DFT results

When a (010) slab of K2SnCl6 (potassium hexachlorostannate(IV)) [P2_1/c] (Cl termination above Cl, from the bulk band edges) is calculated with r2SCAN+rVV10, the electron affinity is 4.57 eV.
When the (01-11) surface of Ba3Y2WO9 [P-3m1] (ending in O over Ba, from the bulk band edges) is calculated with DFT-r2SCAN, the electron affinity is 1.42 eV.
We ran DFT-HSE06 on a (010) slab of Na2NiCrF7 [Imma] (half a layer of NaNiF termination above 2 F, from the bulk band edges) and found that its electron affinity is 2.31 eV.
When a (0001) slab of apatite-type Ba5V3O12F (half a layer of Ba termination above 3 O, from the bulk band edges) is calculated with DFT-r2SCAN, the electron affinity is 1.25 eV.
We ran DFT-HSE06 on a (010) slab of Ge5Si11 [P1] (Ge termination above Ge, Si and Si, from the bulk band edges) and found that its electron affinity is 3.78 eV.
When a (10-14) slab of PbSb2Te4 [R-3m] (Te termination above Sb, from the bulk band edges) is calculated with r2SCAN+rVV10, the electron affinity is 4.22 eV.
When a (010) slab of BaCrF5 [P2_12_12_1] (half a layer of F termination above BaCrF, F, half a layer of F and F, from the bulk band edges) is calculated with DFT-HSE06, the electron affinity is 2.42 eV.
When a (0001) slab of BaGa2O4 (barium gallate) [P6_322] (Ga termination above 3 O, from the bulk band edges) is calculated with DFT-HSE06, the electron affinity is 2.58 eV.
When a (100) slab of BaZnPF [P4/nmm] (BaZnPF termination above BaZnPF, from the bulk band edges) is calculated with DFT-r2SCAN, the electron affinity is 2.87 eV.
When the (010) surface of orpiment (As2S3) [P21/c] (ending in S over S and As, from the bulk band edges) is calculated with r2SCAN+rVV10, the electron affinity is 3.91 eV.
We ran DFT-HSE06 on a (110) slab of Y3SbO7 [Cmcm] (half a layer of O termination above 3 O, from the bulk band edges) and found that its electron affinity is 2.92 eV.
When the (10-12) surface of BaTiV2O8 [P-3m1] (ending in O over O, from the bulk band edges) is calculated with DFT-r2SCAN, the electron affinity is 4.99 eV.
When a (100) slab of SnTe (tin monotelluride) [Pnma] (Sn termination above Te, from the bulk band edges) is calculated with DFT-HSE06, the electron affinity is 3.90 eV. In experiments on SnTe (cubic, Fm-3m), the electron affinity is 4.5 eV (298 K).
We ran DFT-HSE06 on the (10-11) surface of Ca3CoIrO6 [R-3c] (ending in O over CaCo, from the bulk band edges) and found that its electron affinity is 2.95 eV.
We ran r2SCAN+rVV10 on a (111) slab of altaite (lead(II) telluride) (half a layer of Te termination above Pb, from the bulk band edges) and found that its electron affinity is 4.19 eV. When PbTe (Fm-3m) is measured, the electron affinity is 4.7 eV.
When a (001) slab of SnSe5 [C2/m] (Se termination above Sn, from the bulk band edges) is calculated with DFT-HSE06, the electron affinity is 5.64 eV.